crystal; case; functional; remark; result
non-crystalline In–Ga–Zn oxide with [In]:[Ga]:[Zn] = 1:4:1; "O atom (bonded to 1 In and 2 Ga; 3.49 Å from the defect) (the higher in coupling of 2 such) at interstitial H (charge -1; as a hydroxyl; nearest metals Ga at 2.3 Å, Ga at 2.5 Å, Ga at 2.5 Å, Ga at 2.9 Å and In at 3.3 Å)"; LAK on r²SCAN geometries; "such values missed their lab check; a learned potential made the glass; metals trap two of the electrons, and in HSE06 such forms are almost never as stable as charge +1; includes a lasting rearrangement of the glass"; ¹⁷O quadrupolar coupling constant C_Q 4.87 MHz
amorphous indium-zinc oxide (5:1 In:Zn); "O atom (bonded to 3 In and 1 Zn; 3.70 Å from the defect) at an O vacancy (charge +2; the missing O was bonded to 2 In and 1 Zn; nearest metals Zn at 2.1 Å, In at 2.5 Å, In at 2.5 Å, Zn at 2.6 Å and In at 3.4 Å)"; LAK on r²SCAN geometries; "such values missed their lab check; a learned potential made the glass"; ¹⁷O quadrupolar coupling constant C_Q 2.54 MHz
amorphous gallium-zinc oxide (2:1 Ga:Zn); "O atom (bonded to 2 Ga and 1 Zn; 1.65 Å from the defect) at interstitial H (charge -1; as a hydroxyl; nearest metals Ga at 2.5 Å, Zn at 2.5 Å, Ga at 2.5 Å, Ga at 2.7 Å and Ga at 2.8 Å)"; r2SCAN; "such values missed their lab check; a learned potential made the glass; metals trap two of the electrons"; "¹⁷O quadrupolar coupling constant C_Q -4.24 MHz; asymmetry parameter of the nuclear quadrupole interaction 0.44"
amorphous Ga-Zn oxide (Ga:Zn = 5:1); "O atom (bonded to 2 Ga and 1 Zn; 3.11 Å from the defect) at an O vacancy (charge +2; the missing O was bonded to 3 Ga; nearest metals Ga at 1.8 Å, Ga at 1.9 Å, Ga at 2.6 Å, Ga at 3.2 Å and Ga at 3.3 Å)"; r2SCAN; "such values missed their lab check; a learned potential made the glass; includes a lasting rearrangement of the glass"; "¹⁷O quadrupolar coupling constant C_Q 5.15 MHz; asymmetry parameter of the nuclear quadrupole interaction 0.79"
amorphous In-Zn oxide (In:Zn = 2:1); "O atom (bonded to 3 In and 1 Zn; 3.47 Å from the defect) at an O vacancy (charge +2; the missing O was bonded to 2 In and 1 Zn; nearest metals Zn at 1.5 Å, In at 2.1 Å, Zn at 2.7 Å, In at 2.9 Å and Zn at 3.1 Å)"; LAK on r²SCAN geometries; "such values missed their lab check; a learned potential made the glass; the sign means little, as η is near 1"; ¹⁷O quadrupolar coupling constant C_Q -2.29 MHz